{"compound": "α-Al2O3", "system": "Ta at an interstitial site, in the q = +3 charge state", "method": "r2SCAN", "Bader effective charge of an individual Al atom at a distance of 3.7 Å from the defect center [e]": 2.36}
{"compound": "OH⁻-mediated Si–N bond scission in the SiCN model cluster Si(NH2)3-NHCH3 in water", "system": "3 additional explicit H₂O, etchant at 1 mol L⁻¹, associative reaction path", "method": "ωB97M-V/SMD//B3LYP-D4", "remark": "this method missed its lab check", "Gibbs free energy of association of the separated reactants into the reactant complex at 25 °C [kJ mol⁻¹]": 24.5, "G_rel of the 1st TS (forming Si–O bond, 25 °C, zero at separated reactants) [kJ mol⁻¹]": 75.2, "G(first intermediate, adduct) − G(separated reactants) at 25 °C [kJ mol⁻¹]": 46.4, "G(INT2, adduct) − G(separated reactants) at 25 °C [kJ mol⁻¹]": 26.8, "Gibbs free energy of the product complex relative to the separated reactants at 25 °C [kJ mol⁻¹]": -27.3}
{"compound": "amorphous Si3N4 with 4.3 NH2 and 4.3 NH per nm²", "system": "etch step (*N)2SiF2 + HF(g) → (*N)SiF3 + *NH (HF breaking the Si-N back bond, with a neighbouring group of the surface as the proton's relay; once the site has reacted with 1 HF; the site also has a dative bond to *NH), at the Si that starts bonded to F at 1.64, F at 1.68, N at 1.86, N at 1.96 and N at 1.97 Å, whose 1.86 Å bond breaks, 1.16 nm² cell", "method": "r2SCAN+rVV10", "remark": "one patch of a glass that a learned potential made; one site of one small amorphous model; the surface is metastable, as it has a lower form; so low a frequency is only rough", "TS imag. freq. (lower limit) [cm⁻¹]": 132}
{"compound": "dissociative attachment (e + GaF → Ga + F⁻, gas phase)", "method": "B2GP-PLYP-D3(BJ)//ωB97X-D3(BJ)", "remark": "not checked against measurements", "Eth (thermochemical, 0 K) [eV]": 2.63}
{"compound": "cubic Y2O3", "space_group": "Ia-3", "system": "F on O's site next to a vacancy of Y, charge -2, on the Y site with 6 O at 2.28 Å, atom: Y with 5 O at 2.12 to 2.36 Å and 1 F at 2.40 Å, 2.4 Å from the defect", "method": "HSE06 ΔSCF on r2SCAN geometries", "remark": "such values missed their lab check, which had only other elements", "yttrium 3d core-electron binding energy minus its value at the same site in the defect-free lattice [eV]": -0.44, "Y 3d core-level binding energy shift relative to the average over Y sites in the perfect crystal [eV]": -0.46}
{"compound": "Ir(111) surface with a 1/4 ML (2×2) oxygen overlayer in fcc hollow sites", "system": "surface Ir atom (bonded to H and 12 Ir; 3.5 Å below the adsorbate-free surface's top heavy atom) beside reacted Ta(NMe2)5 (split into C10H28N5Ta (on Ir and O) and 2 × H (on Ir)), adsorbate coverage of 0.98 per nm²", "method": "r2SCAN on r2SCAN+rVV10 geometries", "remark": "other products may be lower", "Q_Bader of Ir (ground state) [e]": 0.06, "net Bader charge of the core-ionized iridium atom, core-hole charge included [e]": -0.10}
{"compound": "α-quartz SiO2(0001) with a geminal silanol surface concentration of 9.7 × 10¹⁴ cm⁻²", "system": "F atom (bonded to B; one of 3 alike) of intact adsorbed BF3, adsorbate coverage of 0.70 per nm²", "method": "r2SCAN on r2SCAN+rVV10 geometries", "Q_Bader of F (ground state) [e]": -0.84, "net Bader charge of the core-ionized fluorine atom, core-hole charge included [e]": -0.01, "gain in QTAIM electron population of the adsorbate due to the core hole (exaggerates the charge transfer)": 0.09, "highest minus lowest initial-state F 1s core-level shift (CLS) among like atoms [eV]": 0.56}
{"compound": "Rh(100) surface carrying 20.9 adsorbed oxygen atoms per nm², with no termination before adsorption", "system": "removal of one surface atom as Rh(g), surface unit cell of 1.15 nm²", "method": "RPBE//r2SCAN+rVV10", "remark": "not checked against measurements; a rebuilt layer, which a real surface needn't reach; an upper bound; its electronic state is in doubt; r2SCAN+rVV10's magnetism here may be an artefact; this coverage is unstable against its neighbours, or a lower structure was missed", "lowest removal energy found among the sites, with any ligands supplied by the surface [eV]": 5.16}
{"compound": "free-standing 2H-MoTe2 monolayer with Nb at the Mo site", "method": "rev-vdW-DF2", "remark": "a lower bound, as the guest's own compounds aren't counted; not checked against measurements", "formation energy of the neutral defect, Mo-rich, relative to body-centred cubic Nb [eV]": -0.42, "formation energy of the neutral defect, Te-rich, relative to body-centred cubic Nb [eV]": -0.95}
{"compound": "surface reaction Al(CH2CHCH2)(C2H5)_ads → Al(C2H5)_ads + CH2CHCH2_ads at the Al/Ni-terminated (110) surface of NiAl", "method": "r2SCAN+rVV10//rev-vdW-DF2", "remark": "the same calculation in rev-vdW-DF2 missed its lab check; no saddle was found on the path", "energy of the highest point on the proposed path relative to the adsorbed reactant [eV]": 0.07}
{"compound": "isolated system of one neutral magnesium atom and one neutral tellurium atom", "system": "lowest electronic state found, relative to the separated-atom limit", "method": "scalar-relativistic MP2", "remark": "not checked against measurements", "potential energy of interaction with the atoms 1.2 Å apart [eV]": 46.15, "potential energy of interaction with the atoms 1.3 Å apart [eV]": 31.50, "potential energy of interaction with the atoms 1.4 Å apart [eV]": 21.61, "potential energy of interaction with the atoms 1.5 Å apart [eV]": 14.65, "potential energy of interaction with the atoms 1.6 Å apart [eV]": 9.615, "potential energy of interaction with the atoms 1.8 Å apart [eV]": 3.300}
{"compound": "bare W(110) surface", "system": "Mo(CO)6 adsorbed on a full inhibitor layer of N,N-dimethylaniline (bound by PhNMe2 → C8H10N* + ½ H2; 2.0 per nm²), 1.48 nm² surface unit cell", "method": "optB88-vdW//r2SCAN+rVV10", "remark": "not checked against measurements", "molecular ΔE_ads (negative for binding) [eV]": -0.61}
{"compound": "amorphous InGaZnO4 of low density (4.75 g/cm³)", "system": "O atom (neighbours Ga at 1.86 Å (which has 4 O), In at 2.04 Å (5 O), In at 2.12 Å (4 O); 2.6 Å from the defect) at an O vacancy holding one H (charge 0; as H on metal; the missing O was bonded to 2 In and 1 Ga; nearest metals Ga at 1.7 Å, In at 2.7 Å, Zn at 3.3 Å, Ga at 3.3 Å and In at 3.4 Å)", "method": "r2SCAN", "remark": "a learned potential made the glass", "Ns↑ − Ns↓ in the atom's PAW sphere [electrons]": 0.006, "p component of the local spin magnetization in the PAW sphere [electrons]": 0.050}
{"compound": "the transition state of the gas-phase reaction Si(CH3)3(OCH3) + cyclo[OSiH2OSiH2OSiH2OSiH2] → Si(CH3)3(OSiH2OSiH2OSiH2OSiH2OCH3)", "system": "singlet path; second reactant: a molecular model of a siloxane ring of four Si; surface modeled: silica", "method": "ωB97X-D3(BJ)", "Si-O distance (shorter breaking bond) [Å]": 1.90, "Si-O Mayer bond order (shorter breaking bond)": 0.60, "Si-O distance (longer breaking bond) [Å]": 1.96, "Si-O Mayer bond order (longer breaking bond)": 0.50, "Si-O distance (shorter forming bond) [Å]": 1.76, "Si-O Mayer bond order (shorter forming bond)": 0.77}
{"compound": "RuSi", "space_group": "Pm-3m, cubic", "system": "freestanding 1.02 nm (100) film, 7 atomic layers thick, Si-terminated top and bottom, current in the [010] direction at 300 K", "method": "PBEsol on rescaled r2SCAN geometries", "remark": "not checked against measurements; functionals differ widely on its moments", "ballistic conductance per unit width G/W [G₀/nm]": 11.5, "ballistic conductance per unit cross-sectional area [×10¹⁵ S/m²]": 0.878, "area-normalized ballistic conductance relative to bulk": 1.93, "conductivity relative to bulk at the same constant relaxation time": 0.858}
{"compound": "the aqueous equilibrium [SnF3(OH)3]²⁻ + HF ⇌ [SnF4(OH)2]²⁻ + H2O", "method": "DLPNO-CCSD(T)/CBS//B3LYP-D4 plus ωB97M-V/SMD solvation with no outer waters", "remark": "not checked against measurements, and ωB97M-V/SMD's mean absolute error on binding constants is 8.1 log units", "base-10 logarithm of the equilibrium constant at 25 °C": 9.1}
{"compound": "the gas-phase dissociative ionization e⁻ + Rh(NH2) → Rh⁺ + NH2 + 2 e⁻", "method": "r2SCAN-D4//ωB97X-D3(BJ)", "remark": "not checked against measurements; an atom's spin-orbit lowering may be too small", "Eth (thermochemical, 0 K) [eV]": 10.28}
{"compound": "aqueous cleavage of the Sn-O bond of Sn(OH)3-OZn(OH)(H2O)2 (a cluster model of an oxide of In, Ga, Zn or Sn, such as IGZO or ITO) by OH⁻", "system": "reactants plus 3 explicit H2O, etchant conc. 1 M, hydrolysis route", "method": "PBE0-D3(BJ)/SMD//B3LYP-D4", "remark": "this method missed its lab check; the change with temperature is unreliable; the metal has fewer neighbors than in many solids, so may react far more easily than its film; the metal may hold too few waters; ωB97M-V's barriers on metals are below measured ones; forms with a further bridge, which can be much lower, were left out", "decadic logarithm of the Eyring–Polanyi rate per bond in s⁻¹ at 80 °C with etchant at 1 mol dm⁻³": 5.4}
{"compound": "gas-phase reaction GaMe3 + H2S → GaMe2(SH) + CH4", "method": "r2SCAN-D4//PBE0-D3(BJ)", "remark": "not checked against measurements; the barrier from the reactants' complex may be much higher", "ΔH‡ (298 K), one step, relative to separated reactants [kJ mol⁻¹]": 23.0}
{"compound": "gas-phase dissociation GaH3(NMe3) → GaH2(NMe3) + H", "method": "B2GP-PLYP-D3(BJ)//ωB97X-D3(BJ)", "remark": "not checked against measurements", "energy required to break the bond at T = 0 K [eV]": 3.51}
{"compound": "Cl at the Σ7 [-111] symmetric tilt boundary with a (321) boundary plane in bcc Mo", "system": "solute replacing Mo at 0.7 Å from the GB plane, coverage of 1 atom per 0.93 nm²", "method": "r2SCAN", "remark": "this method missed its lab check", "solute segregation energy, referenced to a substitutional site in bulk Mo (negative values favour segregation) [eV]": -1.55}
{"compound": "Si", "system": "As at an interstitial site, charge 0, spin 1/2, about Cs symmetry, nucleus: Si with 4 Si at 2.31 to 2.38 Å, 2.83 Å from the atom with the most spin, mean of 2 alike", "method": "PBEsol on HSE06 geometries", "remark": "the isotropic part lacks core polarization", "A_iso(²⁹Si) [MHz]": -19.5, "anisotropic ²⁹Si hyperfine constant b (A∥ = a + 2b) [MHz]": -1.50}
{"compound": "gas-phase dissociation InBr3(PMe3)⁻ → InBr3⁻ + PMe3", "method": "ωB97M-V//ωB97X-D3(BJ)", "remark": "not checked against measurements", "E_diss at 0 K [eV]": 0.48}
{"compound": "HCO on Al-terminated γ-TiAl(110)", "method": "rev-vdW-DF2", "remark": "this method missed its lab check; some starts fell apart, so it may be short-lived", "formation energy relative to CH4(g), H2O(g) and H2(g) [eV]": 0.74}